DFT results

Calculations on AlScO3 (space group C2/m, No. 12) (+4.5% biaxial strain in the (001) plane, other dimensions held) with PBEsol yield an average nearest-neighbor distance ⟨d_NN⟩ of 1.864 Å, a minimum first-shell coordination distance d_min of Sc of 2.070 Å and a distance from scandium to the furthest atom in its first coordination sphere of 2.291 Å.
Calculations on WNbGe2Si2 (space group Cm, No. 8) (-1% biaxial strain in the (001) plane) with PBEsol yield a calculated E_g of 0.0 eV.
Calculations on SnZnS2 (space group P4mm, No. 99) with SCAN (remark: doubtful) yield a density of electronic states g(E) within roughly 0.2 eV on either side of the Fermi level of 0.109 states/eV per atom.
With AM05, we obtain for a nanosheet of Ga2Sb2S3Te2Se an electron effective mass m* of 0.72 m0.